First-principles data

[r²SCAN+rVV10] 2-atom Fe cluster on the bare GaAs(110) surface (remark: this method missed its lab check; reactions weren't searched for, so a lower one may exist): energy of a form that breaks surface bonds, relative to the lowest intact form = -0.58 eV
[HSE06] wurtzite AlN (space group P63mc), Ti on Al's site next to Zr on Al's site, in its lowest form at each charge (remark: not checked against measurements): lowest principal value of the elastic dipole (positive if it expands the crystal) (charge +1, Fermi level at the valence band top) = 13.1 eV, middle principal value of the elastic dipole (positive if it expands the crystal) (charge +1, Fermi level at the valence band top) = 17.5 eV, highest principal value of the elastic dipole (positive if it expands the crystal) (charge +1, Fermi level at the valence band top) = 19.1 eV
[RPBE on r²SCAN geometries] Ta4N5 (space group I4/m), Pt on N's site, the lowest of the inequivalent sites, rich limits set by the pure elements or spontaneous vacancies, ignoring other compounds (remark: not checked against measurements): solution energy (Ta-rich, Pt from bulk Pt) = 1.69 eV, solution energy (N-rich, Pt from bulk Pt) = 3.10 eV
[HSE06 on r²SCAN geometries] non-crystalline In-Zn oxide of metal composition In:Zn = 5:1, O atom (bonded to 3 In and 1 Zn; 3.15 Å from the defect) at an O vacancy holding two H (charge 0; as two H on metals; the missing O was bonded to 3 In; nearest metals In at 2.0 Å, In at 2.3 Å, In at 2.5 Å, Zn at 2.9 Å and In at 3.4 Å) (remark: such values missed their lab check; a learned potential made the glass; the sign means little, as η is near 1): quadrupole coupling C_Q of ¹⁷O = -3.13 MHz
[HSE06 ΔSCF on r²SCAN geometries] non-crystalline In-Ga oxide of metal composition In:Ga = 1:1, O atom (neighbours Ga at 2.01 Å (which has 5 O), In at 2.12 Å (5 O), In at 2.16 Å (5 O), In at 2.32 Å (5 O); 2.4 Å from the defect) at an O vacancy (charge +2; the missing O was bonded to 1 In and 2 Ga; nearest metals Ga at 1.9 Å, Ga at 2.1 Å, In at 2.4 Å, In at 3.4 Å and In at 3.6 Å) (remark: not checked against measurements; a learned potential made the glass; without the cell's charged background, about 0.2 eV higher per unit of positive charge): core-level O 1s binding-energy shift (relative to its element's mean in the defect-free film) = 0.80 eV
[r²SCAN+rVV10] clean GaN(10-10), C atom (bonded to H, 2 C and Ru; C-C 1.42 to 1.52 Å, C-Ru 2.23 Å; one of 2 alike) of intact adsorbed RuCp2, coverage 1.01 per nm² (remark: partly dissociated, with a bond stretched by over 18%): bond length C-H = 1.08 Å, height above the adsorbate-free surface's top heavy atom = 2.3 Å
[r²SCAN+rVV10//rev-vdW-DF2] adlayer of IrCp on Ir(100), 1.19 nm² cell (remark: not checked against measurements): mean formation energy per adsorbate (0.8 per nm², against Ir(s), CH4(g) and H2(g)) = 4.31 eV, mean formation energy per adsorbate (1.7 per nm², against Ir(s), CH4(g) and H2(g)) = 4.39 eV, mean formation energy per adsorbate (2.5 per nm², against Ir(s), CH4(g) and H2(g)) = 4.54 eV, mean formation energy per adsorbate (3.4 per nm², against Ir(s), CH4(g) and H2(g)) = 4.60 eV, mean formation energy per adsorbate (4.2 per nm², against Ir(s), CH4(g) and H2(g)) = 5.26 eV
[LDA] perovskite KTaO3, (110) film at +2% biaxial strain, space group Cmm2, pseudocubic axes a ≤ b, single domain at 0 K and fixed strain (remark: the same calculation in r2SCAN+rVV10 missed its lab check; the cell is polar, so this may be a frozen ferroelectric's response; the soft mode is very sensitive to the pseudopotentials): mean static permittivity = 102, static permittivity normal to the film = 111, static permittivity along a = 129, static permittivity along b = 129, static permittivity along c = 47.9
[G0W0@ωB97X-D3(BJ)//ωB97X-D3(BJ)] gaseous AlMe(CF3), name: methyl(trifluoromethyl)aluminium (remark: not checked against measurements): binding energy of occupied level 7 (counted from the highest, with levels of like energy grouped) = 14.7 eV, binding energy of occupied level 8 (counted from the highest, with levels of like energy grouped) = 15.2 eV, binding energy of occupied level 9 (counted from the highest, with levels of like energy grouped) = 16.3 eV, binding energy of occupied level 10 (counted from the highest, with levels of like energy grouped) = 18.8 eV, binding energy of occupied level 11 (counted from the highest, with levels of like energy grouped) = 19.4 eV, binding energy of occupied level 12 (counted from the highest, with levels of like energy grouped) = 22.6 eV
[CCSD(T)//ωB97X-D3(BJ)] homogeneous gas reaction in which WH3Cl3 and SiH4 swap ligands to yield WH4Cl2 and SiH3Cl (remark: not checked against measurements): reaction enthalpy at 298 K = 21.9 kJ/mol
[r²SCAN molecular dynamics] chlorine-modified monoclinic HfO2(-111) (formerly bare, O substituted by 2 Cl, 5.3 per nm²), recoil ejection of HfCl3 from the surface, kick along the outward normal to the group HfCl3 as a whole, which has 3 Hf-Cl bonds to the surface and whose Hf lies 1.59 Å below the highest atom, 1.31 nm² cell at 0 K, one trajectory after a recoil of 1.694 eV, the departing fragment being the kicked atoms with any ligands that hung on them, less any that have broken away (remark: may be off, as the trajectory didn't conserve energy well): force pulling the departing fragment back (at 53.04 fs) = 2.12 eV/Å, force pulling the departing fragment back (at 155.04 fs) = 0.21 eV/Å, force pulling the departing fragment back (at 371.03 fs) = 0.72 eV/Å, force pulling the departing fragment back (at 572.03 fs) = -0.10 eV/Å
[PW6B95-D3(BJ)//ωB97X-D3(BJ)] gas-phase reaction Sn(CH3O)2(CH3)2 + CH3OH → Sn(CH3O)3(CH3) + CH4: reaction enthalpy at 298 K = -47.4 kJ/mol
[transition-state theory on r²SCAN+rVV10] non-crystalline Zr2Al2O7, reaction Al-O + H2 → Al-H + H-O of one molecule with one Al-O bond, at one 1.81 Å bond picked for a low transition state, with the attacked Al bonded to 5 O, and the leaving O to 1 Al and 2 Zr at angles of 101° and 125° to the bond (remark: not checked against measurements; a learned potential made the glass; other bonds change too; the attacked bond doesn't fully break; no tunnelling or back reaction): log10 of the prefactor in s⁻¹ (including the zero-point term, 25 °C) = 14.1, log10 of the prefactor in s⁻¹ (including the zero-point term, 400 °C) = 13.4, log10 of the prefactor in s⁻¹ (including the zero-point term, 900 °C) = 13.1
[r2SCAN] Ni2Al3 (space group P-3m1), free-standing wire, 0.74 nm across and running along [10-10],, 22 atoms per repeat, as Al14Ni8, 300 K, current along the wire (remark: not checked against measurements; partly reconstructed from the ideal cut; a lower structure may have been missed; gapped, so only thermal carriers conduct and the value is very unsure): ballistic conductance = 0.431 G₀, ballistic conductance per cross-sectional area = 0.0780 ×10¹⁵ S/m², ratio to the bulk's ballistic conductance per area = 0.135, ratio to the bulk's conductivity (at the same constant relaxation time) = 0.0359
[HSE06-D3(BJ)//r²SCAN+rVV10] m-HfO2(-111) fluorinated to 18.3 F per nm², reaction Hf(NH2)3* + F* → Hf vacancy + HfF(NH2)3(g) at a top Hf atom (originally bonded to 6 F; already out on the surface, 6.3 Å from its lattice site), in a rebuilt form of the surface, 1.31 nm² cell (remark: not checked against measurements; the surface has many rebuilt forms, and lower ones may exist; the surface is metastable, as it has a lower form): desorption energy of the etch product = 3.88 eV
[harmonic transition-state theory on r²SCAN+rVV10//rev-vdW-DF2] reaction MoH2Cp2* → MoHCp2* + H* on Si-terminated tetragonal MoSi2(112) precovered with 4.8 I per nm², 1.65 nm² cell (remark: the same calculation in rev-vdW-DF2 missed its lab check on clean surfaces' barriers; the surface itself rearranges; the layer rearranges into a higher form than its reference, and a lower one may exist; any barrier to entering the layer is left out; may be too fast, as any rise to the separated fragments isn't counted): log10 of the reaction probability per collision from the gas (300 °C, if the layer doesn't block it) = -1.3
[r²SCAN+rVV10] hydroxylated α-cristobalite SiO2(101) (single silanols, 4.9 OH/nm²), band of the Si-O stretch of OH bonded to Si (mixed with the bend of OH bonded to Si; motion of the slab's own bonds; the lower in wavenumber of 2 such; 3 modes per cell) at the reacting site before the step O-H* + Hf(MeCp)2Me(OMe) → O-Hf(MeCp)2Me* + MeOH, 1.6 nm² cell: mean length of the stretching bonds = 1.630 Å, Cartesian force constant between the bond's two atoms (along the bond) = 26.3 eV/Å², share of the named motion in the band = 52 %
[B3LYP-D4/C-PCM] Si-N bond scission by aqueous H3PO4 in Si(NH2)3-NH2 (a model cluster for Si3N4), 4 further explicit waters, etchant at 1 mol/L, associative path (remark: this method missed its lab check; ωB97M-V's Si-N barriers are far below those from measured etch rates): Gibbs energy rise at 25 °C (between the two points that set ωB97M-V's barrier) = 47.8 kJ/mol
[HSEsol] beta-Ga2O3 (space group C2/m), Li on the Ga site adjacent to Hf on the Ga site, in its lowest form at each charge (remark: the supercell may bias an open shell's anisotropy; not checked against measurements): lowest principal value of the elastic dipole (positive if it expands the crystal) (charge +1, Fermi level at the valence band top) = 9.2 eV, middle principal value of the elastic dipole (positive if it expands the crystal) (charge +1, Fermi level at the valence band top) = 12.2 eV, highest principal value of the elastic dipole (positive if it expands the crystal) (charge +1, Fermi level at the valence band top) = 13.5 eV
[r²SCAN-D4//ωB97X-D3(BJ)] gas-phase WH2Cl3···AlH3 adduct formed prior to ligand exchange to WH3Cl2 and AlH2Cl, doublet (remark: not checked against measurements; a structure keeps a stray imaginary mode; strong spin-orbit coupling is left out): enthalpy at 298 K relative to the separated reactants = -126.5 kJ/mol
[RPBE//rev-vdW-DF2] reaction Co(EtCp)2* + O* → Co(EtCp)* + cyclo[C(CH2CH3)(O)CHCHCHCH]* on Co(0001) (remark: the program warned about an electronic state; the path may rise further; only an estimate, as no saddle converged): activation barrier from the separately adsorbed reactants = 2.46 eV
[binary-encounter-Bethe (BEB) theory on G0W0 levels//ωB97X-D3(BJ)] gaseous SnH3(hmds), name: (bis(trimethylsilyl)amido)trihydridotin (remark: this method missed its lab check): peak total electron-impact ionization cross section = 33.8 Å²
[r2SCAN] Cr-doped (10-11)[1-210] symmetric tilt GB in hcp Ru, substituting on the most open Ru site, one solute atom per 0.66 nm² (remark: this method missed its lab check): segregation energy from a substitutional site in bulk Ru (negative if bound) = 0.01 eV
[r2SCAN] bromellite (BeO), Er on the Be site: unpaired electrons outside 4f shells (charge +1) = 0.0, unpaired electrons outside 4f shells (charge 0) = 1, unpaired electrons outside 4f shells (charge -1) = 0.0, unpaired electrons outside 4f shells (charge -2) = 1, unpaired electrons outside 4f shells (charge -3) = 0.0
[DD-RSH-CAM] zinc-blende CdS (space group F-43m), Bi on the Cd site: distance from the Bi atom to its nearest neighbour, S (charge +2) = 2.58 Å, displacement of the Bi atom from the lattice site (charge +2) = 0.04 Å, distance from the Bi atom to its nearest neighbour, S (charge +1) = 2.65 Å, displacement of the Bi atom from the lattice site (charge +1) = 0.10 Å
[ωB97X-D3(BJ)] transition state of the gas-phase abstraction Ti(N(CH3)2)3Cp + CH3 → Ti(CH3NCH2)(N(CH3)2)2Cp + CH4, doublet path: C-H distance (breaking bond) = 1.25 Å, C-H Mayer bond order (breaking bond) = 0.64, C-H distance (forming bond) = 1.51 Å, C-H Mayer bond order (forming bond) = 0.39
[HSE06 on r²SCAN geometries] InAlP2 (P-4m2) with Se on 6.25% of the P sites (1.4×10²¹ cm⁻³), ordered alloy, periodic array of neutral dopants, at the undoped r2SCAN lattice, no spin-orbit coupling (remark: this method missed its lab check; the sampled k-points may miss some valleys): Fermi level above the valence band edge = 2.661 eV, optical effective mass of the electrons = 0.417 m_e, unscreened plasma energy = 2.12 eV
[r²SCAN on HSE06 geometries] ZB InP, P-site vacancy adjacent to C on the P site, charge +1, spin 1/2, about Cs symmetry, nucleus: In with 4 P at 2.55 to 2.60 Å, 8.4 Å from the atom with the most spin, mean of 2 alike (remark: this charge is never the stable one): net spin on the atom (in its Voronoi cell) = 0.004 electrons
[LC-ωPBE-D3(BJ)/SMD//B3LYP-D4] cleavage by HF with H3O⁺ of the P-O bond in the phosphosilicate-glass model cluster PO(OH)2-OPO(OH)2, in aqueous solution, 3 further explicit waters, etchant at 1 mol/L, its parts already together, associative path (remark: this method missed its lab check): Gibbs energy of the first intermediate relative to the separated reactants (adduct, 25 °C) = 35.2 kJ/mol
[r2SCAN] Cu substituting for Ni at the coincidence interface of NiAl(110) with bcc Ta(110), substituting on the most compressed Ni site, one solute atom per 0.70 nm², matched at 2:3 surface cells, rotated by 0°, Ta strained by 0.1% and 0.1% (remark: not checked against measurements; an idealized interface, with no sites tried inside the Ta): segregation energy from a substitutional site in bulk NiAl (negative if bound) = 0.02 eV
[HSE06 on r²SCAN geometries] amorphous phase of In-Ga-Zn-O with 3:2:1 cation stoichiometry, In atom (bonded to 5 O; 2.93 Å from the defect) at interstitial H (charge -1; as a hydroxyl; nearest metals Ga at 2.5 Å, In at 2.7 Å, In at 2.9 Å, In at 2.9 Å and In at 3.0 Å) (remark: such values missed their lab check, which had only other elements; a learned potential made the glass; it may ionize in a larger cell; metals trap two of the electrons, and in HSE06 such forms are almost never as stable as charge +1; includes a lasting rearrangement of the glass): quadrupole coupling C_Q of ¹¹⁵In = -68 MHz
[rev-vdW-DF2] the reaction AlH(CH3)2* → AlH(CH3)* + CH3* on Al/Ni-terminated NiAl(110) precovered with 3.0 (EtCp) per nm², 1.64 nm² cell (remark: this method puts whole depositions too far uphill; an adsorbed state may be short-lived): reaction energy (each species adsorbed separately) = 0.32 eV